DFT results

At the HSE06 on r2SCAN geometries level, a Ga atom (bonded to 5 O; to 4 O without the defect; 2.63 Å from the defect) at interstitial H (charge +1; as a hydroxyl; nearest metals Ga at 2.6 Å, Zn at 2.7 Å, In at 2.7 Å, In at 3.0 Å and In at 3.0 Å) in non-crystalline InGaZnO4 formed by cooling at 270 kelvin per picosecond (remark: such values missed their lab check; a learned potential made the glass; includes a lasting rearrangement of the glass) shows a C_Q (e²qQ/h) of ⁷¹Ga of 7.7 MHz.